We ran RPBE//r2SCAN+rVV10 on the reaction HF(g) → HF(surface, split or whole) on hydroxylated wurtzite ZnO(0001) with 5.6 bridging OH per nm², after adsorbing 1.8 HF per nm² (1.08 nm^2 surface supercell) (remark: not checked against measurements; a rebuilt layer, which a real surface needn't reach; the polar slab has an unscreened field) and found that its mean differential reaction energy over the range from zero to this coverage is -1.33 eV and its average reaction energy from 0.9 per nm² to this coverage is -1.29 eV.

We ran r²SCAN on Zr on Ga's site in zinc-blende GaAs (F-43m) and found that its unpaired-spin count for q = +1 is 0.0, its unpaired-spin count for q = 0 is 1 and its local magnetic moment on the Zr atom in charge state 0, within its PAW sphere is 0.56 μ_B.

We ran r2SCAN+rVV10 on perovskite SrSnO3 ((111) film at -2% biaxial strain, space group P21/c) (remark: not checked against measurements) and found that its effective coordination number of Sn is 6, its maximum atomic displacement of Sn relative to its ideal position is 0.00 Å and its maximum atomic displacement of O relative to its ideal position is 0.43 Å.

We ran r2SCAN+rVV10 on a C atom (bonded to 3 H and C; C-C 1.52 Å; one of 2 alike) of gaseous (di-sec-butylamino)silane (SiH3(NsBu2)) (free molecule) and found that its C-H bond distance is 1.09 Å.

We ran r2SCAN+rVV10 on a gain peak (mostly the antisymmetric deformation of CH3 bonded to Si; the lower in wavenumber of 2 such) in the infrared difference spectrum (after less before, reacting groups only, field normal to the surface, 20 cm-1 line width) of the step SiMe3(NMe2) → SiMe3* + NMe2* on pristine α-Al$_2$O$_3$(0001) (supercell cross-section 1.4 nm²) (remark: such values missed their lab check in r2SCAN+rVV10; the product may have lower forms) and found that its harm. freq. is 1431 cm^-1.

When the reaction O-GaMe2* + H2O → O-GaMe(OH)* + CH4 (co-reactant's ligand exchange; following O-H* + GaMe3 → O-GaMe2* + CH4; the grafted Ga is bonded to one O and one OH of the surface) on hydroxylated rutile SnO$_2$(110) with 4.7 terminal and 4.7 bridging OH groups per nm² (periodic surface cell, 1.29 nm²) is calculated with transition-state theory on HSE06-D3(BJ)//r2SCAN+rVV10 (remark: r2SCAN+rVV10 missed its lab check on barriers; sensitive to the slab's thickness), the base-10 logarithm of the per-site rate (s⁻¹, per free site) of barrier crossing from the gas at 1 Torr and 100 °C is -4.5, the base-10 logarithm of the per-site rate (s⁻¹, per free site) of barrier crossing from the gas at 1 Torr and 200 °C is -3.0, the base-10 logarithm of the per-site rate (s⁻¹, per free site) of barrier crossing from the gas at 1 Torr and 300 °C is -1.9, the base-10 logarithm of the per-site rate (s⁻¹, per free site) of barrier crossing from the gas at 1 Torr and 400 °C is -1.2, the log₁₀ of the first-order rate constant for reaction from the adsorbed state, in s⁻¹, at 100 °C is -3.7 and the log₁₀ of the first-order rate constant for reaction from the adsorbed state, in s⁻¹, at 200 °C is 0.0.

When an O atom (bonded to 4 In; 3.60 Å from the defect) at an O vacancy (charge 0; the missing O was bonded to 1 In and 2 Ga; nearest metals Ga at 1.4 Å, In at 1.9 Å, Ga at 2.0 Å, In at 3.5 Å and In at 3.6 Å) in amorphous multicomponent oxide with In, Ga and Zn cations in a mole ratio of 4:1:1 is calculated with r²SCAN (remark: not checked against measurements; a learned potential made the glass; with the core hole its sign may differ), the initial-state contribution to the O 1s binding energy shift from the average over O atoms in the defect-free film is 0.00 eV and the initial-state O 1s core-level shift (CLS) from the same atom's binding energy in the pristine structure is -0.18 eV.

When a surface Ta atom (bonded to H and 10 Ta, and to O of the adsorbate; level with the adsorbate-free surface's top heavy atom) beside reacted EtOH (split into C2H5O (on Ta) and H (on Ta)) on bare Ta(110) (coverage 0.81 per nm²) is calculated with RPBE ΔSCF on r2SCAN+rVV10 geometries (remark: other products may be lower), the BE(Ta 4f7/2) relative to the Fermi edge with single-line experimental calibration is 22.19 eV and the binding energy offset of the tantalum 4f7/2 photoemission peak from the substrate's own peak is 0.62 eV.

We ran r2SCAN + T-matrix and Boltzmann transport on the C$_{\mathrm{B}}$ defect in zinc-blende boron phosphide (No. 216) (charge-neutral paramagnetic centers with 1 unpaired electron, N$_{def}$ = 1×10^20 cm^-3) (remark: this method missed its lab check; leaves out scattering by the defect's spin or reorientation; sensitive to a small gap between the defect's levels) and found that its average phonon-defect scattering rate at 1.5 THz due to force-constant changes only is 0.0077 ns⁻¹, its average phonon-defect scattering rate at 2 THz due to force-constant changes only is 0.025 ns⁻¹, its average phonon-defect scattering rate at 3 THz due to force-constant changes only is 0.13 ns⁻¹, its average phonon-defect scattering rate at 4 THz due to force-constant changes only is 0.43 ns⁻¹, its average phonon-defect scattering rate at 6 THz due to force-constant changes only is 3.0 ns⁻¹ and its average phonon-defect scattering rate at 8 THz due to force-constant changes only is 9.8 ns⁻¹.

We ran r²SCAN on an In atom (neighbours O at 2.06, 2.07, 2.10, 2.10 and 2.42 Å; nearest metal Ga at 3.02 Å; 3.28 Å from the defect) at interstitial H (charge +1; as a hydroxyl; nearest metals In at 2.7 Å, In at 2.7 Å, In at 2.7 Å, Ga at 3.0 Å and In at 3.3 Å) in a-InGaO (In:Ga = 1:1) (remark: such values missed their lab check, which had only other elements; a learned potential made the glass) and found that its ¹¹⁵In NQCC (C_Q) is -198 MHz and its EFG asymmetry parameter η is 0.50.

When the gas-phase dissociative ionization e⁻ + Mo(NtBu)Cl2 → MoCl2⁺ + NtBu + 2 e⁻ is calculated with PBE0-D3(BJ)//ωB97X-D3(BJ) (remark: not checked against measurements), the thermochemical threshold at 0 K is 13.42 eV.

We ran r2SCAN+rVV10 on TiO$_2$ (anatase, 8 f.u.) with Bi on 1 of the Ti sites and 1 H in interstitial positions (most stable configuration found, fully relaxed cell, P1 symmetry, ideal anatase axes with a ≤ b) (remark: not checked against measurements; the cell is polar, so this may be a frozen ferroelectric's response; includes local shifts around the defects) and found that its P$_{ion}$ (formal charges) is 7.2 μC cm⁻².

We ran r2SCAN+rVV10 on a surface O atom (bonded to 2 Hf, and to Hf of the adsorbate; 0.7 Å below the adsorbate-free surface's top heavy atom; one of 2 alike) beside the adsorbed product of the step O-H* + O-HfI3* → (O)2HfI2* + HI (earlier: HfI4 binds at O-H and loses I as HI) on HfO$_2$($\bar{1}$11) (monoclinic, hydroxylated, 2.3 terminal OH nm⁻² + 2.3 bridging OH nm⁻²) (coverage 0.76 × 10¹⁴ cm⁻²) (remark: the product may have lower forms) and found that its d$_{min}$(O–Hf) is 2.09 Å, its maximum O–Hf bond length is 2.14 Å and its interatomic distance of the O-Hf bond (substrate to adsorbate) is 2.02 Å.

When Co(cyclo[CCHCHCHCH])(CO)2 adsorbed on Si-terminated CoSi2(111) precovered with 1.3 Co(Cp) per nm² (cell cross-section 1.49 nm^2) is calculated with rev-vdW-DF2 (remark: this method missed its lab check on clean surfaces), the formation energy ΔE$_f$ with respect to solid cobalt and gaseous CH$_4$, H$_2$O and H$_2$ is 8.74 eV.

We ran LAK on r2SCAN geometries on a Ga atom (neighbours O at 1.82, 1.83, 1.88 and 1.91 Å; H at 2.19 Å; nearest metal Ga at 3.06 Å; 2.19 Å from the defect) at interstitial H (charge 0; as H on metal; nearest metals Zn at 1.8 Å, Ga at 2.2 Å, In at 2.5 Å, Ga at 3.2 Å and Ga at 3.4 Å) in amorphous multicomponent oxide with In, Ga and Zn cations in a mole ratio of 2:3:1 (remark: a learned potential made the glass; the structure isn't a minimum in HSE06; the isotropic part lacks core polarization; this form is never the stable one in HSE06) and found that its isotropic hyperfine parameter for ⁶⁹Ga is -76.7 MHz, its ⁶⁹Ga principal HFCC (smallest in magnitude) is -67.6 MHz, its principal ⁶⁹Ga hyperfine coupling constant of intermediate magnitude is -80.3 MHz and its ⁶⁹Ga hyperfine tensor eigenvalue of greatest magnitude is -82.0 MHz.

When H interstitial in amorphous In-Ga-Zn-O (In:Ga:Zn = 1:2:1) is calculated with HSE06 (relaxed in HSE06) + transition-state theory with r2SCAN prefactors (remark: a learned potential made the glass; the activation energy is too high, to judge by measurements), the standard deviation over samples of the activation energy of the defect's diffusivity at charge +1, 100 to 400 °C is 0.18 eV.

When the S$_{\mathrm{O}}$ defect in bixbyite indium oxide (charge-state-specific ground-state geometry) is calculated with HSE (remark: not checked against measurements), the ΔE^f (q = 0, hydrostatic, ΔV/V$_0$ = -1.5%) is 225 meV, the ΔE^f (q = 0, hydrostatic, ΔV/V$_0$ = +1.5%) is -219 meV, the change in defect formation energy at -2% biaxial strain in the (001) plane, most favorable orientation, charge state 0 is 228 meV, the change in defect formation energy at +2% biaxial strain in the (001) plane, most favorable orientation, charge state 0 is -352 meV, the change in defect formation energy at -1% strain under uniaxial stress along [110] for charge state 0, most favorable orientation is 8 meV and the change in defect formation energy at +1% strain under uniaxial stress along [110] for charge state 0, most favorable orientation is -102 meV.

When the dissociation of cyclo[CH(O)CH$_2$CH$_2$CHCHCH]* into chd* and O* on the Ru(10$\bar{1}$5) surface (chd: 1,3-cyclohexadiene) is calculated with harmonic transition-state theory on RPBE//rev-vdW-DF2, the log10(k$_f$/s⁻¹) at 200 °C is 11.6, the log10(k$_f$/s⁻¹) at 300 °C is 11.9, the log10(k$_f$/s⁻¹) at 400 °C is 12.2 and the log10 of the reverse rate constant in s⁻¹ at 300 °C, per site at unit coverages is -3.2.

When the gas-phase ligand exchange Mo(CH2CHCH2)Cp(CO)2 + AlH3 → MoH(CH2CHCH2)(CO)2 + AlH2Cp is calculated with transition-state theory with Eckart tunneling on r2SCAN-D4//ωB97X-D3(BJ) (remark: not checked against measurements; in ωB97M-V at 300 °C it's limited by the products' separation, so only an upper bound), the log10(k$_∞$/cm³ molecule⁻¹ s⁻¹) at 100 °C is -32.9, the log10(k$_∞$/cm³ molecule⁻¹ s⁻¹) at 200 °C is -27.2, the log10(k$_∞$/cm³ molecule⁻¹ s⁻¹) at 300 °C is -23.5 and the log10(k$_∞$/cm³ molecule⁻¹ s⁻¹) at 400 °C is -20.9.

When the process OsO$_2$F$_2$(g) + e⁻ → OsO$_2$F(g) + F⁺(g) + 2e⁻ is calculated with ωB97M-V//ωB97X-D3(BJ) (remark: not checked against measurements), the thermochemical threshold at 0 K is 20.79 eV.

We ran r2SCAN ΔSCF on r2SCAN+rVV10 geometries on a surface Cu atom (bonded to 9 Cu, and to Cl of the adsorbate; 0.1 Å above the adsorbate-free surface's top heavy atom; one of 6 alike) beside reacted InCl3 (split into ClIn (on Cu) and 2 × Cl (on Cu)) on bare Cu(111) surface (coverage 1.14 × 10¹⁴ cm⁻²) (remark: its lab check passed, but had no case like this; other products may be lower) and found that its BE(Cu 2p3/2) relative to the Fermi edge with single-line experimental calibration is 932.56 eV, its binding energy offset of the copper 2p3/2 photoemission peak from the substrate's own peak is -0.25 eV, its initial-state contribution to the Cu 2p3/2 core-level shift relative to the substrate peak is -0.36 eV and its final-state component of the Cu 2p3/2 CLS (referenced to the substrate line) is 0.11 eV.

When monoclinic (P21/c) Hf0.5Zr0.5O2 with Ge on 6.25% of the cation sites and uncompensated vacancies on 1.56% of the O sites (stress-free, one quasi-random Hf15Zr15Ge2O63 cell) is calculated with r2SCAN+rVV10, the ⟨Z*⟩ of Ge is 3.62 e, the ⟨Z*⟩ of Hf is 5.16 e, the ⟨Z*⟩ of Zr is 5.26 e and the ⟨Z*⟩ of O is -2.60 e.

We ran HSE06 on r2SCAN geometries on a Zn atom (bonded to 4 O at 1.89 to 2.00 Å) in amorphous multicomponent oxide with In, Ga and Zn cations in a mole ratio of 1:1:2 (defect-free quenched configuration #3) (remark: such values missed their lab check; a learned potential made the glass; the sign means little, as η is near 1) and found that its ⁶⁷Zn quadrupole coupling constant (C_Q) is 15.3 MHz.

When the reaction SiH2Cl2(g) → SiH2Cl* + Cl* (dissociative adsorption) at the two atoms of one dimer (bare Si and bare Si) on otherwise hydrogen-covered Si$_{0.75}$Ge$_{0.25}$(001)-(2×1) surface (periodic surface cell, 2.41 nm²) is calculated with transition-state theory on HSE06-D3(BJ)//r2SCAN+rVV10 with a ωB97M-V cluster correction (remark: r2SCAN+rVV10 missed its lab check on barriers; one random arrangement of the alloy), the base-10 logarithm of the per-site rate (s⁻¹, per free site) of barrier crossing from the gas at 1 Torr and 400 °C is 3.7, the base-10 logarithm of the per-site rate (s⁻¹, per free site) of barrier crossing from the gas at 1 Torr and 600 °C is 3.2, the base-10 logarithm of the per-site rate (s⁻¹, per free site) of barrier crossing from the gas at 1 Torr and 800 °C is 2.9, the base-10 logarithm of the per-site rate (s⁻¹, per free site) of barrier crossing from the gas at 1 Torr and 1000 °C is 2.8, the log₁₀ of the first-order rate constant for reaction from the adsorbed state, in s⁻¹, at 400 °C is 11.0 and the log₁₀ of the first-order rate constant for reaction from the adsorbed state, in s⁻¹, at 600 °C is 11.2.